formula, space group, case, functional, remark, γ_surf [J/m^2], experiment
rock-salt KCl, Fm-3m, "(110) surface, 9.0 Å film", PBE, -, 0.3, KCl (Fm-3m): surface energy = 0.11 J/m² (298 K)
NbO5V, "Cm, no. 8", "(010) facet, thickness t = 5.6 Å", RPBE, doubtful: it includes the strain energy of another functional's geometry, 0.3, -
monoclinic InGaO3, C2/m, "(001) surface, 11.8 Å film", PBE, doubtful: it includes the strain energy of another functional's geometry, 1.3, -
alpha-elemental chromium, -, "(110) facet, thickness t = 4.0 Å", PBE, doubtful, 3.2, Cr (Im-3m): mean surface energy = 2.3 J/m² (solid at melting point)
aluminium antimonide, -, "(110) facet, thickness t = 4.4 Å", PET-MAD-S 1.6 (machine-learned potential), -, 0.6, -
CNTaZr, "R3m, no. 160", "(11-20) facet, thickness t = 9.6 Å", PBE, -, 2.7, -
AsAu2La2Sn, "P-6m2, no. 187", "(11-20) facet, thickness t = 4.7 Å", PBE, -, 0.8, -
L10 NiFe, P4/mmm, "(110) surface, 8.9 Å film", WC, doubtful: it includes the strain energy of another functional's geometry, 2.7, -
PtSeTe, "P3m1, no. 156", "(11-20) facet, thickness t = 3.9 Å", PET-OMAD-S (machine-learned potential), -, 0.7, -
O4TiZr, "P-42_1m, no. 113", "(100) facet, thickness t = 7.2 Å", vdW-DF-cx, doubtful: it includes the strain energy of another functional's geometry, 1.3, -
monoclinic tricobalt tetraselenide, -, "(001) facet, thickness t = 15.8 Å", PBEsol, -, 1.3, -
zinc blende cadmium monosulfide, -, "(110) facet, thickness t = 10.5 Å", PBE, -, 0.4, -